Calculated properties

r2SCAN predicts that a (11-20)-oriented surface of Zr5Pb3 (P63/mcm) has a surface energy γ of 1.42 J m⁻².
r2SCAN+rVV10 gives a (0001)-oriented surface of Bi3Sb (R3m) a surface energy γ of 0.32 J m⁻².